First-principles data

r²SCAN predicts that an O atom (bonded to 3 In and 1 Zn; 2.70 Å from the defect) at an O vacancy holding one H (charge +1; as H on metal; the missing O was bonded to 3 In and 1 Zn; nearest metals Zn at 2.0 Å, In at 2.2 Å, In at 2.2 Å, In at 2.7 Å and Zn at 3.3 Å) in amorphous In-Zn-O with In:Zn = 1:1 (remark: not checked against measurements; a learned potential made the glass; without the cell's charged background, about 0.2 eV higher per unit of positive charge; with the core hole its sign may differ) has an O 1s binding energy shift without final-state effects, relative to the O average in the defect-free film of 0.61 eV and an initial-state oxygen 1s core-electron binding energy minus that of the same atom without the defect of 0.12 eV.
DD-PBE0 on HSE06 geometries predicts that Cu_Hf in ordered Hf0.5Zr0.5O2 (Pc, no. 7) (polar orthorhombic phase, Hf and Zr in alternate (001) planes, charge +1, spin 2, about C1 symmetry, nucleus: O with 1 Cu at 1.94 Å and 2 Zr at 2.04 to 2.16 Å, 1.94 Å from the atom with the most spin) (remark: this charge is never the stable one; a lower, rearranged state exists) has a ¹⁷O isotropic hyperfine coupling constant of -13.9 MHz, an anisotropic ¹⁷O hyperfine coupling constant b (A∥ = a + 2b) of -10.4 MHz, an oxygen-17 quadrupole coupling constant (QCC) of -5.93 MHz and a net spin within the atom's Voronoi cell of 0.254 electrons.
r2SCAN+rVV10 predicts that HCl-covered GaN(10-10) (9.1 HCl/nm², initially bare) (surface unit cell of 0.99 nm²) (remark: a rebuilt layer, which a real surface needn't reach) has a broken backbonds per supercell of 3.
HSE06 + one-dimensional multiphonon theory predicts that W_Si in 4H-SiC (P63mc, no. 186) (at a cubic (k) Si lattice site, total spin moment 0 μB in the +2 charge state and 1 μB in the +1 charge state) (remark: from an extrapolated curve; other routes probably dominate; such values missed their lab check badly, and real capture can be far faster) has an electron capture cross-section σn at 300 K via direct multiphonon emission, defect charge q = +2 before capture of 1.7e-24 cm², an electron capture cross-section σn at 150 K via direct multiphonon emission, defect charge q = +2 before capture of 1.6e-24 cm², an electron capture cross-section σn at 450 K via direct multiphonon emission, defect charge q = +2 before capture of 4.3e-24 cm², a Cn (300 K, direct multiphonon capture, defect charge q = +2 before capture) of 3.3e-17 cm³/s and an apparent activation energy for thermally activated electron capture, from σn(T) near 300 K, capture at charge +2 of 0.03 eV.
ωB97M-V//ωB97X-D3(BJ) predicts that the gas-phase reaction PO(OH)⁻ → PO + OH⁻ (remark: not checked against measurements) has a reaction energy for dissociation at 0 K of 3.34 eV.
DLPNO-CCSD(T)/CBS//B3LYP-D4 plus ωB97M-V/SMD solvation gives the aqueous Si(CH2SiH3)(OH)2-CH2SiH3 + H3O⁺ acid hydrolysis reaction (Si–C cleavage, cluster model of SiC or SiCO) (3 extra explicit H2O, [etchant] = 1 M, direct route, no adduct) (remark: this method missed its lab check; the change with temperature is unreliable; a lower path may exist; probably too high, as the hydronium must stay beside the bond) a common logarithm of the transition-state theory (TST) rate per bond per second in 1 molar etchant at 80 °C of -13.2 and a common logarithm of the transition-state theory (TST) rate per bond per second in 1 molar etchant at 160 °C of -10.2.
r²SCAN gives polar orthorhombic (Pca21) ZrO2 with Ti on 6.25% of the cation sites ((111) film at +1% biaxial strain, one quasi-random Zr30Ti2O64 cell, lowest unconstrained path found for polarization reversal in 32 formula units) (remark: not checked against measurements) a switching barrier Eb of 22.0 meV per formula unit.
CCSD(T)//ωB97X-D3(BJ) predicts that the gas-phase ion-pair formation e⁻ + GaMe(OEt) → Ga(OEt)⁺ + CH3⁻ + e⁻ (remark: not checked against measurements) has a 0 K thermochemical threshold energy of 9.85 eV.
GGA-PBEsol gives a single Pd adatom on a pseudomorphic monolayer Pd film on Cu(111) (remark: the same calculation in r2SCAN+rVV10 missed its lab check on metal adatoms; the adatom is metastable, as it's lower once it enters or rearranges the surface; the added element's arrangement is assumed) an energy change on adsorbing an isolated atom on the surface (negative if bound) of -3.032 eV.
ωB97M-V//ωB97X-D3(BJ) predicts that gas-phase elimination of atomic bromine from GeH3Br⁺ yielding GeH3⁺ (remark: not checked against measurements) has a reaction energy for dissociation at 0 K of 1.17 eV.
rev-vdW-DF2 gives H2 on the Al/Ni-terminated (110) surface of NiAl an intra-adsorbate H–H bond length of 0.75 Å.
r²SCAN predicts that AsGaIn≡As• near Al2O3 on As-terminated In0.5Ga0.5As(001) (1.3 Å into the In0.5Ga0.5As from interface 1, the upper As-terminated (001) face of In0.5Ga0.5As against Al2O3, total charge +1, reaction: As-H + H in a bond of the channel → bare As + H2) (remark: one path at one site in one model; the bonds that change differ from those named; a lower spin state wasn't relaxed; not checked against measurements) has an Ea,rev of 0.75 eV.
optB88-vdW//rev-vdW-DF2 gives the reaction CH3C* → CH2C* + H* on Co(0001) (remark: the same calculation in rev-vdW-DF2 missed its lab check) an Ea from the adsorbed reactant of 0.76 eV.
PBEsol ΔSCF on r2SCAN+rVV10 geometries predicts that an O atom (bonded to H and C, and to Hf of the surface; donating an H bond to O) of intact adsorbed CF3COOH on hydroxylated monoclinic HfO2(-111) surface (2.3 terminal OH/nm², 2.3 bridging OH/nm²) (adsorption density 0.76 nm⁻²) (remark: not checked against measurements; at best metastable, as a reacted form is lower; a bond of the surface opens) has a XPS chemical shift of O 1s vs. O bonded to H and C in the free CF3COOH molecule of -3.69 eV.
ωB97M-V/SMD//B3LYP-D4 gives the second reaction intermediate (IM2) in the aqueous-phase Ti–O scission of the TiO2 model cluster Ti(OH)3-OTi(OH)3 by NH3 (3 further explicit waters, etchant at 1 mol/L, a path on which the metal first binds the new group; at this point: with the bond whole and a new group other than water on the metal) a Wiberg bond order (WBO) of the titanium–oxygen bond to the leaving group of 0.47, a central Ti atomic charge (IAO) of 1.51 e, a leaving O atom charge (IAO) of -0.80 e and a Wiberg bond index of the newly formed Ti–N bond of 0.36.
ωB97M-V//ωB97X-D3(BJ) gives the gas-phase ion-pair dissociation e⁻ + GeCl3(O2CH) → GeCl2(O2CH)⁺ + Cl⁻ + e⁻ (remark: not checked against measurements) a 0 K thermochemical threshold energy of 7.77 eV.
PBEsol + Boltzmann transport predicts that fcc Ir(111) with a single N adatom per supercell (slab cell with in-plane area A = 102 Å^2) (remark: the same calculation in r2SCAN missed its lab check) has a fraction of drift momentum lost in surface scattering, 1 - p (0 if specular) of 0.715, an excess resistivity × film thickness per surface, thick-film limit of 4.20 μΩ cm nm, a non-specular (diffuse) scattering cross section per defect of 18.4 Å² and a surface-defect resistivity increase times thickness, referred to the clean surface, per 1 nm⁻² of defects of 1.08 μΩ cm nm.
LAK on r2SCAN geometries gives an O atom (bonded to 1 Ga and 2 Zn; 2.60 Å from the defect) at interstitial H (charge -1; as H on metal; nearest metals In at 1.7 Å, Zn at 1.9 Å, Ga at 2.3 Å, Ga at 2.9 Å and In at 3.3 Å) in a-In–Ga–Zn–O with cation ratio In:Ga:Zn = 1:3:2 (remark: such values missed their lab check; a learned potential made the glass; usually not the lowest form at this charge) a ¹⁷O C_Q of 3.63 MHz.
r2SCAN+rVV10 gives a 5-atom Cu cluster on Si0.5Ge0.5(100)-(2×1), with one H on each dimer atom (remark: this method missed its lab check; reactions weren't searched for, so a lower one may exist) an energy of the surface-bond-breaking configuration relative to the lowest-energy intact configuration of -1.10 eV.
r2SCAN+rVV10 gives the reaction Si-N + NH3 → Si-NH2 + H-N of one molecule with one Si-N bond in amorphous Si3N4 (at one 1.8 Å bond picked for a low transition state, with the attacked Si bonded to 4 N, and the leaving N to 3 Si at angles of 114° and 115° to the bond, at the transition state) (remark: a learned potential made the glass; other bonds change too; the attacked bond doesn't fully break) a partial charge of the attacked silicon from Bader analysis of 3.06 e, a QTAIM charge of the leaving N atom of -2.12 e, a QTAIM charge of the molecule's N atom of -1.54 e and an atoms-in-molecules (AIM) net charge of the transferred hydrogen of 0.50 e.
B2GP-PLYP-D3(BJ)//ωB97X-D3(BJ) gives the gas-phase dissociative ionization e⁻ + CF2Cl2 → CF2Cl + Cl⁺ + 2 e⁻ (remark: this method's mean absolute error is over its lab check's limit) a 0 K thermochemical threshold energy of 16.21 eV.
r²SCAN gives a peroxide defect formed by hole self-trapping (charge state +2) in amorphous In-Ga-Zn-O (In:Ga:Zn = 4:1:1) (on atoms up to a few Å from a valence-band-edge O atom initially bound to Zn at 1.92 and 1.92 Å and to In at 2.04 Å) (remark: a learned potential made the glass; not checked against measurements, and a related check on crystals missed; one site in one model) a (0/2+) defect level below the bottom of the conduction band of 1.18 eV and a (0/2+) defect level above the top of the valence band of 0.16 eV.
HSE06 on r2SCAN geometries gives a Ga atom (bonded to 4 O at 1.79 to 1.89 Å) in a-In–Ga–Zn–O with cation ratio In:Ga:Zn = 1:3:6 (quenched sample no. 2, free of defects) (remark: such values missed their lab check; a learned potential made the glass) a ⁷¹Ga quadrupolar coupling constant C_Q of 21.2 MHz.
optB88-vdW on rev-vdW-DF2 geometries gives an ordered monolayer of the thiol C11H25NS (R-SH → RS* + ½ H2, R = 11-aminoundecyl) on pristine (0001) facet of Ru (surface density 5.29 molecules per nm², 1 in each cell) (remark: not checked against measurements) a SAM formation energy per molecule vs the unfunctionalized surface and gas-phase precursor (negative if exothermic) of -3.33 eV.